When Ba2SnTiO6 (Fm-3m) (ε_biax = +1% in the (001) plane) is calculated with PET-OMat-S+D3(BJ) (machine-learned potential), the lowest optical phonon frequency at Γ (imaginary shown as negative) is 117.7 cm⁻¹.